HSE06 on r2SCAN geometries predicts that an In atom (neighbours O at 2.07, 2.10, 2.30, 2.34 and 2.61 Å; nearest metal Ga at 3.04 Å; 2.12 Å from the defect) with the most spin in its sphere at an O vacancy holding two H (charge +1; as H2; the missing O was bonded to 2 In and 1 Ga; nearest metals In at 2.1 Å, Ga at 2.3 Å, In at 3.0 Å, Ga at 3.7 Å and Ga at 3.8 Å) in a-InGaZnO4 (remark: a learned potential made the glass; it may ionize in a larger cell; this form is never the stable one in HSE06) has a s-channel spin population in the atom's projector augmented-wave sphere of 0.235 electrons, a p-orbital spin population in the atom's PAW sphere of 0.085 electrons and a local d spin magnetization in the PAW sphere of -0.001 electrons.